In2Y6CO [No. 225], neutral oxygen self-interstitial, 30-atom host supercell; r2SCAN; density of states within about 0.4 eV of the Fermi level: 0.414 states/eV per atom
chalcopyrite GaAgS2, indium substitutional on gallium, 25% In-doped; LDA; calculated widest gap near the Fermi level: 0.646 eV; calculated gap between filled and empty levels: 0.646 eV [measured: undoped GaAgS2 (I-42d): band gap 2.7 eV]
AuCsTe(001) slab [No. 51], 21.8-Å-thick slab; r2SCAN; calculated band gap: 1.5 eV
Ga2Pt9Ta [No. 123], neutral vacancy on the gallium sublattice, 24-atom host supercell; r2SCAN; density of states within about 0.4 eV of the Fermi level: 0.545 states/eV per atom
NbTaCAs [No. 186], titanium substitutional on tantalum, substituted fraction x = 1/8; PBEsol; density of states within about 0.4 eV of the Fermi level: 0.331 states/eV per atom
BiSb3S2Te4 [No. 6], two-dimensional (2D) nanosheet, 1 layer thick; TASK (remark: doubtful); electron affinity: 3.7 eV
NpOS [No. 129], arsenic substitutional on sulfur, substituted fraction x = 1/8; PBEsol; lattice constant a: 3.743 Å; lattice constant c: 6.637 Å; mean distance from the doped site to its 13 nearest neighbours: 3.041 Å; change in volume per atom: 0.647 %
Sn3IrCa3(001) slab [No. 12], 14.3-Å-thick slab; r2SCAN; density of states within about 0.2 eV of the Fermi level: 0.595 states/eV per atom